Simulation summary

1. Si on Hf's site near the interface of monoclinic HfO2(001) on amorphous SiO2, site 5.8 Å inside monoclinic HfO<sub>2</sub>, counted from interface 1, coordinated to 7 O: r2SCAN (remark: one site in one model; shallow levels aren't counted; includes a wider rearrangement of the stack) favored charge state at E<sub>F</sub> = E<sub>V</sub> of monoclinic HfO<sub>2</sub> 2 e, lowest-formation-energy charge state for E<sub>F</sub> at the conduction band edge of m-HfO<sub>2</sub> -2 e